Simulation summary

* orthorhombic zirconium nickel germanide (Zr3Ni4Ge4) [Immm, #71]: SOGGA (remark: doubtful: it includes the strain energy of another functional's geometry) formation energy -0.84 eV per atom
* C2Si3 [Imma]: TM (remark: doubtful: it includes the strain energy of another functional's geometry) formation energy 0.34 eV per atom